| Formula | Space group | System | Functional | Remark | Result |
|---|---|---|---|---|---|
| low-cristobalite SiO2(101) (single-silanol coverage: 4.9 nm⁻²) | - | band of the skeletal bend at N bonded to two C and Mo (mixed with the skeletal bend at Mo bonded to three N and O; torsion of CH3 bonded to N; one mode per cell) at the reacting site before the step O-Mo(NMe2)3* → O-MoH(NMe2)2* + MeN=CH2 (earlier: Mo(NMe2)4 binds at O-H and loses NMe2 as HNMe2), in-plane cell area of 1.6 nm² | r²SCAN+rVV10 | less sure, as it couples to atoms that were held | fraction of the band's vibrational character from the assigned motion 33 % |
| V_O in amorphous Ga-Zn-O (Ga:Zn = 1:1 at. ratio) | - | simulation cell of 162 atoms, sample ID 5, Fermi level at the conduction band bottom, energies vs. ½O2 | HSE06 | a learned potential made the glass; not checked against measurements | min. E_f over sites (charge state +2) 3.32 eV |
| Sb_3 on Ru(0001)-(2×2)-O (0.25 ML, hcp sites) | - | most stable structure located, not reacted with the substrate | RPBE | the same calculation in r2SCAN+rVV10 missed its lab check | per-atom dissociation energy of the supported cluster into isolated adatoms -0.10 eV; cohesive energy per atom of the adsorbed cluster, including its bonding to the surface, vs. free atoms (positive = bound) 3.22 eV |
| sinoite (Si2N2O) | - | Mn at the Si position, total magnetic moment 4 μB for q = -1 and 5 μB for q = -2 | HISS | - | generalised configuration coordinate offset ΔQ between the -1 and -2 charge states 2.12 amu^½ Å; largest shift in atomic position between the relaxed -1 and -2 charge states 0.23 Å |
| a-InGaZnO4 (cooling rate 270 K/ps) | - | O atom (of a hydroxyl; neighbours In at 2.16 Å (which has 6 O), In at 2.25 Å (6 O), Zn at 2.26 Å (5 O), Zn at 2.45 Å (5 O); H at 0.969 Å; 0.97 Å from the defect) at interstitial H (charge +1; as a hydroxyl; nearest metals In at 2.5 Å, Zn at 2.5 Å, Zn at 2.7 Å, Zn at 2.7 Å and In at 2.7 Å), 1 eV broadening applied, energy calibrant: measured ZnO peak | r²SCAN with half a core hole | not checked against measurements; a learned potential made the glass | maximum cross-section σ_max of the 1st of 3 O K-edge absorption peaks 1.14 Mb; σ_peak (O K-edge, 2nd of 3 peaks) 1.11 Mb; O K-edge XAS peak height (absolute cross section, 3rd of 3 peaks) 0.45 Mb |
| gas-phase protolysis Pt(CH3)2(cod) + H2O2 → Pt(CH3)(OOH)(cod) + CH4 | - | cod: 1,5-cyclooctadiene | r²SCAN-D4//ωB97X-D3(BJ) | the same calculation in ωB97M-V missed its lab check on activation energies | enthalpic barrier at 298 K from infinitely separated reactants along the singlet reaction path 84.7 kJ mol⁻¹ |
| O vacancy with added H near the amorphous HfO2/amorphous Al2O3 interface | - | 5.5 Å into the a-HfO2 from interface 1 | r2SCAN | one site in one model; a lower structure may be missing; the passivant doesn't stay bonded at the defect; includes a wider rearrangement of the stack; an unsure charge correction; not checked against measurements | passivation reaction energy referenced to H2 molecules, with the Fermi level at mid-gap of amorphous HfO2 (negative = exothermic) -0.24 eV |
| reaction CCC* → C2* + C* on Al-terminated D023-ZrAl3(110) | - | - | optB88-vdW//rev-vdW-DF2 | the same calculation in rev-vdW-DF2 missed its lab check; the surface itself rearranges | activation energy from the adsorbed reactant 2.13 eV |
| SiF3-NHSi(NH2)3 + H3O⁺ acid hydrolysis reaction in water (Si–N cleavage, silicon nitride cluster model) | - | explicit solvation by 3 further H2O, 1 mol dm⁻³ etchant, by an associative mechanism | r²SCAN-D4/SMD//B3LYP-D4 | this method missed its lab check; ωB97M-V's Si-N barriers are far below those from measured etch rates | Gibbs free energy of activation ΔG‡ at 25 °C for the greatest climb from the reactants or any previously reached minimum 22.0 kJ mol⁻¹; log10(k_Eyring/s⁻¹) per bond at 25 °C with 1 mol/L etchant 8.9 |
| monoclinic HfO2 | P21/c, monoclinic | S at the O position next to an interstitial H atom, charge 0, spin 1/2, on the O site with 3 Hf at a mean 2.08 Å, about C1 symmetry, nucleus: Hf with 1 H at 1.98 Å, 6 O at 2.05 to 2.39 Å and 1 S at 2.39 Å, 1.98 Å from the atom with the most spin | PBEsol on HSE06 geometries | this charge is never the stable one | Voronoi spin population of the atom 0.110 electrons |
| Ga(CH3O)F2 + CH3OH → Ga(CH3O)2F + HF (gas-phase protonolysis) | - | - | collision-limit rate theory on CCSD(T)//ωB97X-D3(BJ) | the same calculation in ωB97M-V missed its lab check on rates; no saddle was found, and the real rate may be far lower | log10 rate constant (upper bound, cm3 molecule-1 s-1, 100 °C, high-P limit) -13.2; log10 rate constant (upper bound, cm3 molecule-1 s-1, 200 °C, high-P limit) -12.6; log10 rate constant (upper bound, cm3 molecule-1 s-1, 300 °C, high-P limit) -12.3; log10 rate constant (upper bound, cm3 molecule-1 s-1, 400 °C, high-P limit) -12.0 |
| amorphous In-Ga oxide (In:Ga = 1:2) | - | O atom (bonded to 2 In and 2 Ga at 1.85 to 2.62 Å), defect-free, quenched sample 3 | r2SCAN | such values missed their lab check; a learned potential made the glass | C_Q(¹⁷O) 4.61 MHz; quadrupolar asymmetry 0.52 |
| gallium zinc oxide (amorphous, 5 Ga per 1 Zn) | - | Zn atom (bonded to 5 O; to 4 O without the defect; 2.58 Å from the defect) at an O vacancy holding two H (charge +2; as one H on metal and a hydroxyl; the missing O was bonded to 3 Ga; nearest metals Ga at 1.8 Å, Ga at 1.8 Å, Ga at 2.5 Å, Ga at 3.3 Å and Ga at 3.4 Å) | r2SCAN | such values missed their lab check; a learned potential made the glass | C_Q(⁶⁷Zn) -28.0 MHz; quadrupolar asymmetry 0.16 |
| amorphous TiSi2O6 | - | one Xe atom, at one cell's bottleneck, in a ring of 4 Ti, 4 Si and 8 O atoms, centred 1.75 Å from the nearest atom of the undisturbed glass, closest contact Xe to O 2.91 Å | r²SCAN on r²SCAN+rVV10 geometries | not checked against measurements; a learned potential made the glass; bonds of the glass change | ETS − E_gas for permeation (TS: highest point of the easiest path through the glass, gas: free-gas reference state) 3.13 eV; percolation barrier for diffusion through the glass, measured from the deepest site 2.99 eV |
| bare Ir(111) | - | surface Ir atom (bonded to 9 Ir, and to O of the adsorbate; 0.1 Å above the adsorbate-free surface's top heavy atom; one of 4 alike) beside the adsorbed product of the step MoO2Cl2 → MoOCl2* + O*, coverage 0.98 per nm² | r²SCAN on r²SCAN+rVV10 geometries | the product may have lower forms | initial-state Bader charge of Ir (no core hole) 0.10 e; net Bader charge of the core-ionized iridium atom, core-hole charge included -0.07 e; initial-state ΔBE(Ir 4f7/2) range across like atoms (max − min) 0.10 eV |
| gaseous SnH(NH2)2 | - | name: diamidohydridotin | G0W0@ωB97X-D3(BJ)//ωB97X-D3(BJ) | not checked against measurements | binding energy of the occupied level numbered 7 from the HOMO, degenerate sets counted once 12.2 eV; binding energy of the occupied level numbered 8 from the HOMO, degenerate sets counted once 12.7 eV; binding energy of the occupied level numbered 9 from the HOMO, degenerate sets counted once 16.0 eV; binding energy of the occupied level numbered 10 from the HOMO, degenerate sets counted once 16.1 eV; binding energy of the occupied level numbered 11 from the HOMO, degenerate sets counted once 16.2 eV; binding energy of the occupied level numbered 12 from the HOMO, degenerate sets counted once 16.4 eV |
| SiCO glass without hydrogen (carbon content 9 at.%, represented by Si42C10O64) | - | reaction Si-O + CH3OH → Si-OCH3 + H-O of one molecule with one Si-O bond, r(Si–O) = 1.68 Å, θ(Si–O–Si) = 125°, one bond selected for low E_product, attacked Si CN = 3 (O) + 1 (C), leaving O CN = 2 (Si) | transition-state theory on r²SCAN+rVV10 | not checked against measurements; the glass is a bond-switching model; no tunnelling or back reaction | common logarithm of the preexponential factor A in s⁻¹ (T = 25 °C, zero-point contribution included) 13.3; log10 rate coefficient (s⁻¹, molecule already at the bond, 400 °C) 10.8; log10 of the rate in s⁻¹, normalized per bond, at the equilibrium gas loading for 1 bar and 400 °C 6.5; common logarithm of the preexponential factor A in s⁻¹ (T = 400 °C, zero-point contribution included) 12.7; log10 rate coefficient (s⁻¹, molecule already at the bond, 900 °C) 11.4; log10 of the rate in s⁻¹, normalized per bond, at the equilibrium gas loading for 1 bar and 900 °C 5.6 |
| baddeleyite (ZrO2) | - | F at the O position next to Sr at the Zr position, charge 0, spin 1/2, on the O site with 3 Zr at a mean 2.09 Å, about C1 symmetry, nucleus: Sr with 1 F at 2.30 Å and 6 O at 2.32 to 2.48 Å, part of the defect, 2.38 Å from the atom with the most spin | PBEsol on HSE06 geometries | this charge is never the stable one | electric quadrupole coupling constant of strontium-87 -63.2 MHz; Voronoi spin population of the atom 0.018 electrons |
| the gas-phase insertion In(CH3)3 + SiHCl → In(SiHClCH3)(CH3)2 | - | - | PW6B95-D3(BJ)//ωB97X-D3(BJ) | - | enthalpy change of the reaction at 298 K -237.6 kJ mol⁻¹ |
| CuZn | Pm-3m, cubic | [111] tensile deformation with full transverse and shear relaxation | PBEsol | past the first instability in r2SCAN | true stress at 20% elongation 15.6 GPa |
| Si(100)-(2×1), with one OH and one H on each dimer, and every OH on the same side of the row | - | reaction O-H* + O-InMe2* → (O)2InMe* + CH4 (later ligand exchange; following O-H* + InMe3 → O-InMe2* + CH4; the grafted In is bonded to one O and one OH of the surface), 1.18 nm² cell | r²SCAN+rVV10 | - | ZPVE correction to the barrier -0.11 eV; zero-point energy correction to ΔE, products separated -0.02 eV |
| Al(CH3)3F adsorbed on the Al/Ru termination of RuAl(110) | - | - | r²SCAN+rVV10//rev-vdW-DF2 | the same calculation in rev-vdW-DF2 missed its lab check; a bond is so stretched that an adsorbate may be little more than its pieces; some starts fell apart, so it may be short-lived; the slab's lower magnetic state isn't used | reaction energy to form it from solid aluminum and gaseous CH4, HF and H2 -0.75 eV |
| Pt(111)/a-ZrO2/Pt(111) | - | O atom (bonded to 3 Zr at 2.10 to 2.17 Å; 3.0 Å into the amorphous ZrO2 from the electrode's outer plane) in a stack | r2SCAN | one small model of the interface | ground-state atoms-in-molecules (AIM) charge on O -1.32 e; number of screening electrons drawn onto the core-hole atom in states within roughly 1 eV of the Fermi energy 0.00 |
| amorphous oxide with a metal composition of In:Ga:Zn = 1:4:1 | - | O atom (bonded to 3 In; 3.48 Å from the defect) at an O vacancy holding one H (charge +1; as H on metal; the missing O was bonded to 3 Ga; nearest metals Ga at 1.7 Å, Ga at 1.9 Å, Ga at 2.4 Å, Ga at 3.6 Å and Ga at 3.8 Å) | LAK on r²SCAN geometries | such values missed their lab check; a learned potential made the glass | C_Q(¹⁷O) 4.57 MHz |